First-principles data

interstitial F at the Σ3 (111)[1-10] symmetric tilt grain boundary in diamond-cubic Si, charge +1, one solute atom per 1.16 nm²; HSE06 (remark: not checked against measurements; no finite-size charge correction); ΔE_seg for the lowest-energy segregation site, bulk Si interstitial reference (negative = attractive): -0.09 eV